DFT results

[transition-state theory on optB88-vdW//r2SCAN+rVV10 (no better than guessing on published processes)] bare W(110) versus amorphous Si3N4 with 4.3 NH2 and 4.3 NH per nm², initial uptake of (cyclopentadienyl)trimethoxohafnium after the inhibitor acetylacetone (enol) (100 Pa; a full layer wherever it stays), precursor at 10 Pa (remark: r2SCAN+rVV10 missed its lab check on sticking probabilities; first steps on ideal surfaces, not a film's selectivity; one patch of a glass that a learned potential made; the limits are for a further step that takes 1 s or no time; the slab has a lower form; this approach missed its lab check on selectivity; uptake on W(110) is rough): lower estimate of log10 of the relative uptake rate, W(110) vs. Si3N4, at T = 150 °C = 31.0, lower estimate of log10 of the relative uptake rate, W(110) vs. Si3N4, at T = 250 °C = 24.7, lower estimate of log10 of the relative uptake rate, W(110) vs. Si3N4, at T = 350 °C = 20.4, upper estimate of log10 of the uptake rate on W(110) relative to Si3N4 at 150 °C = 33.2, upper estimate of log10 of the uptake rate on W(110) relative to Si3N4 at 250 °C = 26.4, upper estimate of log10 of the uptake rate on W(110) relative to Si3N4 at 350 °C = 21.9